First-principles data

formula & space group & system & functional & result \\
\hline
Ca$_{2}$Pd$_{6}$As$_{3}$ (calcium palladium arsenide) & P-62m, No. 189 & (10-10)-oriented surface, 18.9 Å film & PBEsol & electronic density of states near the Fermi level (within about 0.2 eV) 0.357 states/eV per atom \\
CaFePN & P4/nmm, No. 129 & (100)-oriented surface, 3.6 Å film & HSE06 & electronic density of states near the Fermi level (within about 0.2 eV) 0.152 states/eV per atom; spin polarisation in the vicinity of the Fermi level 99.67 %; maximum local spin moment 2.527 μ_B \\
Mg$_{3}$Y$_{4}$Ru$_{2}$ intermetallic & P2/m, No. 10 & (110)-oriented surface, 13.6 Å film & PBEsol & electronic density of states near the Fermi level (within about 0.2 eV) 0.805 states/eV per atom \\
La2Ni2Ga & P4/mbm & (100) surface, 10.8 Å film & HSE06 & electronic density of states near the Fermi level (within about 0.2 eV) 0.626 states/eV per atom \\
Hf$_{2}$ZrRhAu$_{2}$Al$_{3}$ & Amm2, No. 38 & - & LDA & electronic density of states near the Fermi level (within about 0.2 eV) 0.529 states/eV per atom \\
Hf$_{2}$Ru$_{6}$C (hafnium ruthenium carbide) & Fm-3m, No. 225 & (111)-oriented surface, 18.3 Å film & r²SCAN+SOC & electronic density of states near the Fermi level (within about 0.2 eV) 0.988 states/eV per atom \\
LaCoAl & C2/m & - & WC & electronic density of states near the Fermi level (within about 0.2 eV) 0.696 states/eV per atom \\
tetraberyllium boride & P4/nmm, No. 129 & - & HISS & electronic density of states near the Fermi level (within about 0.2 eV) 0.072 states/eV per atom \\